The reaction SiH2Cl* → SiH2* + Cl* (decomposition of an adsorbed fragment; the group's Cl moves to a surface Si atom that is three or more bonds from its site, and its Si atom bonds to a surface Si atom that is two bonds from its site) at the two atoms of one dimer (Si-SiH2Cl and Si-Cl) on otherwise adsorbate-free Si(001)-2×1 at −3.0% in-plane strain (periodic surface cell, 2.22 nm²) was studied in HSE06-D3(BJ)//r²SCAN+rVV10 (remark: r2SCAN+rVV10 missed its lab check on barriers; a state with two lone dangling bonds may have a lower, spin-polarized form; the reference surface relaxed to a lower form), where its activation barrier equals 0.34 eV and its reverse barrier equals 0.79 eV.
Within PW6B95-D3(BJ)//ωB97X-D3(BJ), the gas-phase protolysis WO(OH)2F2 + H2O → WO(OH)3F + HF (remark: the same calculation in ωB97M-V missed its lab check on transition metals' reaction enthalpies) is found to have a reaction enthalpy at 298 K of 27.7 kJ/mol.
the formation of Rh(SiCl3)(PF3)2 from RhCl(PF3)2 and SiCl2 via gas-phase insertion was studied in PW6B95-D3(BJ)//ωB97X-D3(BJ) (remark: the same calculation in ωB97M-V missed its lab check on transition metals' reaction enthalpies; the bond is only partly broken in the product), where its reaction enthalpy at 298 K equals -228.8 kJ/mol.
OH adsorbed on α-cristobalite SiO2(101) with 4.9 OCH3 per nm² (coverage 0.61 per nm², intact) was studied in RPBE-D3//r²SCAN+rVV10 (remark: not checked against measurements; at best metastable, as a reacted form is lower in r2SCAN+rVV10), where its adsorption energy (negative if bound) equals -0.22 eV.
Zr on In's site next to interstitial O in bixbyite In2O3 [Ia-3] (charge 0, spin 1/2, on the In site with 6 O at a mean 2.19 Å, about C1 symmetry, nucleus: In with 6 O at 2.10 to 2.23 Å, 2.1 Å from the atom with the most spin) was studied in DD-PBE0 on HSE06 geometries (remark: this charge is never the stable one), where its quadrupole coupling eQVzz/h of ¹¹⁵In equals 188 MHz and its net spin on the atom (in its Voronoi cell) equals -0.006 electrons.
Within rev-vdW-DF2//r²SCAN+rVV10, octafluorocyclobutane adsorbed on bare In0.5Ga0.5As(110) (coverage 0.69 per nm², intact) (remark: the same calculation in r2SCAN+rVV10 missed its lab check; the alloy is an ordered stand-in) is found to have an adsorption energy (negative if bound) of -0.29 eV.
Within optB88-vdW//rev-vdW-DF2, the reaction Ir(MeCp)(chd)* → Ir(cyclo[CH2CHCHCHCHCH])(MeCp)* + H* on Ir(211) precovered with 1.6 (MeCp) per nm² (1.82 nm² cell, chd: 1,3-cyclohexadiene) (remark: the same calculation in rev-vdW-DF2 missed its lab check on clean surfaces' barriers; an adsorbate's ring lies on the surface, and has nearly left its metal) is found to have an activation barrier from the adsorbed reactant of 1.04 eV.
Within TASK on r²SCAN geometries, Ga-site-doped GaSb (F-43m) with 2.7×10²⁰ Sn atoms per cm³ (1.56% of that sublattice) (periodically repeated neutral impurity, at the pure host's r2SCAN+rVV10 lattice constants, SOC not included) (remark: not checked against measurements) is found to have a band velocity relative to the undoped band's (corrected for the array's band folding, at the Fermi surface) of 1, a spectral weight kept by the unfolded band (at the Fermi surface) of 96 %, a share of the band on Sn (at the Fermi surface) of 6.6 % and a share of the band on the replaced atom before doping (at the Fermi surface) of 0.8 %.
Within HSE06-D3(BJ)//r²SCAN+rVV10, the reaction SiH2CH3* + H* → SiH2* + CH4(g) (elimination from an adsorbed fragment; the group's CH3 leaves with the other site's H) at two bonded surface atoms (Ge-SiH2CH3 and Ge-H) on hydrogen-passivated germanium (110) surface outside the reaction site (periodic surface cell, 1.36 nm²) (remark: not checked against measurements) is found to have an activation barrier (from the start of the path) of 2.57 eV.
Within r²SCAN+rVV10, the TiC(100)-supported Ni_5 cluster (bare support) (energetically best arrangement flat on the substrate) (remark: the program warned about an electronic state) is found to have a shortest Ni-Ni distance within the cluster of 2.29 Å, a shortest distance to a surface C atom of 1.80 Å, a net Bader charge on the cluster of 0.01 e, a net Hirshfeld spin moment on the cluster of 2.8 μB and an adhesion energy against the free cluster frozen in this shape (positive if bound) of 10.92 eV.
Within HSE06 on r²SCAN geometries, a Zn atom (bonded to 5 O; 2.92 Å from the defect) at interstitial H (charge -1; as a hydroxyl; nearest metals Zn at 2.4 Å, Zn at 2.9 Å, In at 2.9 Å, Zn at 2.9 Å and In at 3.0 Å) in a-InZnO (In:Zn = 1:3) (remark: such values missed their lab check; a learned potential made the glass; it may ionize in a larger cell; metals trap two of the electrons, and in HSE06 such forms are almost never as stable as charge +1; includes a lasting rearrangement of the glass) is found to have a quadrupole coupling C_Q of ⁶⁷Zn of 20.5 MHz.
Within HSE06-D3(BJ)//r²SCAN+rVV10, the reaction Cd(Me2amd)* + F* → Cd vacancy + CdF(Me2amd)(g) (Me2amd = N,N'-dimethylacetamidinate) at a top Cd atom (originally bonded to 7 F) on CdF$_2$(111) surface (1.50 nm^2 surface supercell) (remark: not checked against measurements; a state may be metastable) is found to have a desorption energy of the etch product of 3.94 eV.
Within harmonic transition-state theory on RPBE//rev-vdW-DF2, the reaction Rh(C2H4)2(Cp)* → Rh(C2H4)(Cp)* + C2H4* on Rh(111) precovered with 5.1 O per nm² (1.57 nm² cell) (remark: only an estimate, as no saddle converged; may be too fast, as any rise to the separated fragments isn't counted) is found to have a log10 of the forward rate constant in s⁻¹ (200 °C) of -4.1, a log10 of the forward rate constant in s⁻¹ (300 °C) of -0.8 and a log10 of the forward rate constant in s⁻¹ (400 °C) of 1.5.
the aqueous-phase reaction of F⁻ with SiF$_3$-Si(OH)$_3$ (Si cluster model) that breaks the Si-Si bond (extra explicit waters: 3, etchant: 1 M, mechanism: associative) was studied in ωB97M-V/SMD//B3LYP-D4 (remark: this method missed its lab check), where its electronic energy of the fourth transition state relative to the separated reactants (Si-O forms and H transfer) equals -35.0 kJ/mol, its electronic energy of the fourth intermediate relative to the separated reactants (with the bond broken and a new group on the center) equals -76.3 kJ/mol, its electronic energy of the fifth transition state relative to the separated reactants (2 H transfers) equals -45.2 kJ/mol and its electronic energy of the product complex relative to the separated reactants equals -249.2 kJ/mol.
A Zn-on-Al substitution neighboring a Zn-on-Al substitution in wurtzite aluminum nitride (charge +1, spin 3/2, about Cs symmetry, nucleus: Al with 4 N at 1.86 to 1.89 Å, 1.89 Å from the atom with the most spin) was studied in HSE06 (remark: the isotropic part lacks core polarization), where its isotropic ²⁷Al hyperfine coupling a equals -16.0 MHz and its axial ²⁷Al hyperfine coupling b (A∥ = a + 2b) equals 0.51 MHz.
Within r²SCAN-D4//ωB97X-D3(BJ), the gas-phase dissociative ionization e⁻ + LaCp2H → LaCpH + Cp⁺ + 2 e⁻ (remark: not checked against measurements) is found to have a thermochemical threshold energy at 0 K of 12.29 eV.